Computed values

r2SCAN meta-GGA run on Ba2PbO4 in Cmce, (010) surface finished: ionization potential = 4.00 eV
HSE06 hybrid DFT run on SrMnO3 (strontium manganese oxide) in R-3m finished: net magnetic moment = 0.00 μB per atom
the study of adsorption in HSE06+D4 (starting from r²SCAN's structures) run on AgScHfSe4 (silver scandium hafnium selenide) in P4_122, (110) surface plane, slab: large finished: adsorption energy of NH3 by HSE06+D4 = -1.41 eV
r2SCAN meta-GGA run on SrNi4B (strontium nickel boride) in Pnma finished: calculated band gap = 0.00 eV
r2SCAN meta-GGA run on ZnGa2GeAsP3 in Cmc2_1 finished: calculated band gap = 1.45 eV
r2SCAN meta-GGA run on IrIn3 intermetallic in P4_2/mnm finished: volume = 22.5 Å³ per atom
r²SCAN+rVV10 run on Cs6PdI4 in R-3c finished: bulk modulus = 9 GPa
r2SCAN meta-GGA run on MnSi2 (manganese silicide) in C2/m, (111) surface plane, nonmagnetic calculation finished: surface energy = 2.06 J/m²
r2SCAN meta-GGA run on Mg3Pt5Ge (magnesium platinum germanide) in P4/nmm finished: volume = 15.8 Å³ per atom
r2SCAN meta-GGA run on Ag7PdF4 (silver palladium fluoride) in P2/m finished: formation energy = -0.81 eV per atom
r2SCAN meta-GGA run on BeGaB3O7 in C222_1, (110) surface plane finished: ionization potential = 7.06 eV
r²SCAN+rVV10 run on Cs2Hg3Te4 (cesium mercury telluride) in Ibam finished: net magnetic moment = 0.00 μB per atom
HSE06 hybrid DFT run on Hf2N2Te in Immm finished: calculated least direct gap = 1.65 eV, calculated band gap with spin-orbit coupling = 1.54 eV, density = 8.90 g/cm³, energy above competing phases = -32 meV/atom
HSE06 hybrid DFT run on Al2GeO5 in Cc finished: calculated least direct gap = 6.13 eV, calculated band gap with spin-orbit coupling = 6.13 eV, density = 4.78 g/cm³, energy above competing phases = 37 meV/atom
r2SCAN meta-GGA run on Li3CuMgBeAl4Se2S8 in P1 finished: formation energy = -1.29 eV per atom
r²SCAN+rVV10 run on KInTe2 (potassium indium telluride) in I4/mcm finished: shear modulus = 14 GPa, Young's modulus = 35 GPa
r2SCAN meta-GGA run on BaCaH4 (barium calcium hydride) in P-1 finished: formation energy = -0.61 eV per atom
r2SCAN meta-GGA run on K2ZrO3 in C2/m finished: electron self-trapping energy = 0.60 eV, depth of the self-trapped electron's level = 1.73 eV, depth of the level of an electron self-trapped on Zr = 1.73 eV
r2SCAN meta-GGA run on YSc4O6 (yttrium scandium oxide) in Cmcm, (130) surface plane finished: surface energy = 1.23 J/m²
r²SCAN+rVV10 run on Zn2Ni(BF4)2F6 in R-3 finished: bulk modulus = 34 GPa
r2SCAN meta-GGA run on Ce2CuGa3 intermetallic in P6/mmm finished: net magnetic moment = 0.01 μB per atom
r2SCAN meta-GGA run on MgHf7S12 (magnesium hafnium sulfide) in C2, nonmagnetic calculation finished: density = 6.88 g/cm³, cohesive energy = 5.82 eV/atom, states at Fermi level = 0.334 per eV per atom
r2SCAN meta-GGA run on Hf2Nb2C3As2 in R-3m finished: density = 9.36 g/cm³, energy above competing phases = 132 meV/atom, cohesive energy = 6.74 eV/atom, states at Fermi level = 0.28 per eV per atom
r2SCAN meta-GGA run on Ni4CoTe8 (nickel cobalt telluride) in P-3m1 finished: calculated band gap = 0.00 eV